| Formula | Symmetry | System | Functional | Calculated energy gap [eV] |
|---|---|---|---|---|
| Sc3GaAlN5 | I4mm | on the lattice of Sc3InAlN5 | RS-DDH | 1.35 |
| ZrTi2GeO8 | #82 | with the lattice vectors of Hf2ZrGeO8 | HSE06 | 3.76 |